formula & case & method & computed band gap [eV] \\
\hline
Pb3GeSSe2Te & sheet, -0.75% uniaxial strain along a shortest lattice vector & HSEsol & 1.5 \\